First-principles data

rev-vdW-DF2 gives F adatom on Ni/Si-terminated NiSi(111) (remark: this method missed its lab check) an adsorption energy (negative values indicate binding) of -5.65 eV and a formation energy w.r.t. HF(g) + H2(g) of -1.76 eV.
r²SCAN gives a Zn atom (bonded to 4 O; 3.88 Å from the defect) (the higher in shift of 2 such) at an O vacancy (charge 0; the missing O was bonded to 1 In and 3 Zn; nearest metals Zn at 1.4 Å, Zn at 1.8 Å, In at 2.0 Å, Zn at 2.5 Å and Zn at 3.1 Å) in a-InZnO (In:Zn = 1:3) (remark: not checked against measurements; a learned potential made the glass; the structure isn't a minimum in HSE06; with the core hole its sign may differ) a Zn 1s binding energy shift in the initial-state approximation, relative to the Zn mean in the pristine film of 0.31 eV and a Zn 1s binding energy shift in the initial-state approximation, relative to the same atom without the defect of -0.04 eV.
PBEsol + Boltzmann transport with a constant mean free path predicts that rhombohedral Au6 Ga3 Sr2 in No. 167 (DFT-r2SCAN optimised crystal structure) (remark: not checked against measurements) has a three-axis-averaged transverse orbital Δρ/ρ(0) at Bℓ = 100 T nm (ℓ the mean free path) of 5.4 %, a three-axis-averaged transverse orbital Δρ/ρ(0) at Bℓ = 1000 T nm (ℓ the mean free path) of 110 %, an orbital magnetoresistance with field parallel to current (average of three axes, B times mean free path = 100 T nm) of 3.0 % and an orbital magnetoresistance with field parallel to current (average of three axes, B times mean free path = 1000 T nm) of 41 %.
r²SCAN predicts that rock salt-type AlN:Ca,Ge (8.33% Ca, 8.33% Ge, relative to all cations) (fully relaxed, single Al40Ca4Ge4N48 SQS) (remark: the same calculation in r2SCAN+rVV10 missed its lab check) has a total energy difference with respect to the wurtzite phase of 394.2 meV per formula unit.
CCSD(T)//PBE0-D3(BJ) gives the gas-phase reaction IrF5 + NH3 → IrF4(NH2) + HF (remark: not checked against measurements; the reactants first form a complex; the products need a change of spin; the barrier from the reactants' complex may be much higher) a single-step enthalpy of the transition state relative to separated reactants at 298 K of -120.8 kJ mol⁻¹.
r2SCAN-D4//ωB97X-D3(BJ) gives the gas-phase dissociative ionization e⁻ + SiHEt3 → SiHEt2 + C2H5⁺ + 2 e⁻ (remark: not checked against measurements) a thermochemical threshold Eth(0 K) of 11.64 eV.
r²SCAN predicts that cubic Mo in No. 229 (relaxed [111] tensile loading at a fixed hydrostatic pressure of 4 GPa, with the pressurized crystal as the stress and strain reference) has a volume change at 15% tensile strain of 5.3 %, a volume change at 17.5% tensile strain of 6.3 %, a volume change at 20% tensile strain of 7.2 %, a volume change at 22.5% tensile strain of 8.2 %, a volume change at 25% tensile strain of 8.9 % and a volume change at 27.5% tensile strain of 9.4 %.
PBEsol ΔSCF on r2SCAN+rVV10 geometries gives a C atom (in C10H10Ni; bonded to H and 2 C, and to Si of the surface; one of 2 alike) of reacted NiCp2 (inserted into a surface Si-Si bond) on H-terminated Si(100)-(2×1) (one H per dimer atom) (adsorbed at a surface density of 0.85 × 10¹⁴ per cm²) (remark: its lab check passed, but had no case like this; other products may be lower) a C 1s binding energy (referenced to the vacuum level of the adsorbate-free surface, calibrated to one measured line) of 289.05 eV.